With r²SCAN+rVV10, we obtain for MnCd₄Te₄Se (I-4) a hole mass (in the ab plane) of 1.1 m_e and a hole mass (along c) of 0.81 m_e.
Calculations on Pb₃B₂O₆ (C2/m) with r²SCAN+rVV10 yield a hole mass (at 5° from c) of 0.59 m_e, a hole mass (along b) of 1.7 m_e and a hole mass (at 5° from the normal to the bc plane) of 4.3 m_e.
With r²SCAN, we obtain for RhAgSe₂ (C2/m) a hole mass (at 8° from a) of 0.67 m_e, a hole mass (along b) of 0.74 m_e and a hole mass (at 8° from the normal to the ab plane) of 1.6 m_e.
With r²SCAN+rVV10, we obtain for CdF2·2H2O (C2/m) a hole mass (at 18° from [10−1]) of 2.9 m_e, a hole mass (at 17° from [101]) of 3.8 m_e and a hole mass (along b) of 7.9 m_e.
Calculations on Ti₂NaRb₃Cl₉ (Cm) with r²SCAN+U+rVV10 yield a hole mass (along b) of 1.3 m_e and a hole mass (at 2° from [101]) of 28 m_e.
With r²SCAN+rVV10, we obtain for C₆H₄Cl₂CoN₂ (Pnma) a hole mass (along b) of 5.4 m_e and a hole mass (along a) of 36 m_e.
With r²SCAN+U, we obtain for MoIn₂RbF₈ (C2/m) a hole mass (along b) of 1.2 m_e, a hole mass (normal to the ab plane) of 2.5 m_e and a hole mass (along a) of 3.6 m_e.
Calculations on BaNd2CoS5 (I4/mcm) with r²SCAN yield a hole mass (in the ab plane) of 1.7 m_e and a hole mass (along c) of 1.7 m_e.